First-principles data

Crystal; Symmetry; System; Functional; Result
GaP₂O₂N₃(010) surface; Pbam, No. 55; -; DFT-r2SCAN; specific surface energy 0.7 J m-2
Na₁₄Tl(310) surface; P4₂/mnm, No. 136; -; DFT-r2SCAN; specific surface energy 0.2 J m-2
Ti8Zn16Ga8H; Pm; no spin; DFT-r2SCAN; "calculated density 7.00 g/cm^3; atomisation energy per atom 2.95 eV/atom; DOS at EF 0.326 per eV per atom"
LiCuAl₂Se₄; I4̄, No. 82; -; r2SCAN+rVV10; "calculated density 4.16 g/cm^3; formation energy with respect to competing phases 6 meV atom⁻¹; atomisation energy per atom 3.99 eV/atom"
Ca₁₀AgO₂(PO₄)₆; P3̄, No. 147; -; DFT-r2SCAN; "modulus of rigidity 45 GPa; Young modulus 115 GPa"
Ti₅SiSb₃; Cmcm, No. 63; -; DFT-r2SCAN; calculated VBM–CBM gap 0.0 eV
AlRhBr₂Cl₄; C2/c, No. 15; -; r2SCAN+rVV10; "calculated density 3.82 g/cm^3; formation energy with respect to competing phases 6 meV atom⁻¹; atomisation energy per atom 3.49 eV/atom"
Nb₂IF₄; Im3̄m, No. 229; -; r2SCAN+rVV10; mean atomic volume 22 Å3/atom
Zn2Mn6Sb16O33; P1; -; r2SCAN+U; "calculated density 5.36 g/cm^3; formation energy with respect to competing phases 31 meV atom⁻¹"
K₂SeS₄; C2, No. 5; -; HSE06+D3; formation energy per atom -0.6 eV/atom
SrY₄Si₃O₁₃; P1, No. 1; -; DFT-r2SCAN; mean atomic volume 13 Å3/atom
Zn₃IO₆; R3, No. 146; -; DFT-r2SCAN; mean atomic volume 12 Å3/atom
Ni₁₆TlGe₁₅; Pm, No. 6; -; DFT-r2SCAN; formation energy per atom -0.2 eV/atom
TiAu₂; I4/mmm, No. 139; -; DFT-r2SCAN; formation energy per atom -0.5 eV/atom
Li₂CaMg₄Al₂N₆; P1̄, No. 2; -; DFT-HSE06; calculated VBM–CBM gap 3.5 eV
VReN₃; Cmcm, No. 63; -; DFT-r2SCAN; bulk modulus B 285 GPa